rev-vdW-DF2 gives MoF₆* on Mo(111) (remark: this method missed its lab check on binding energies) a harmonic free energy of adsorption at 10 Pa and 200 °C of -2.23 eV, a harmonic free energy of adsorption at 10 Pa and 300 °C of -2.03 eV and a harmonic free energy of adsorption at 10 Pa and 400 °C of -1.83 eV.